Li2TaNbO6 in R-3, (11-20) surface, 5.2 Å film by HSE06@PBE (remark: doubtful: the cells may differ in a second way, such as a distortion that only some of them made, so their differences needn't come from the stated change) -> calculated band gap 5.56 eV
IrRuGeSi (110) in P4mm, 8.2 Å thin film by PBEsol -> calculated band gap 0.00 eV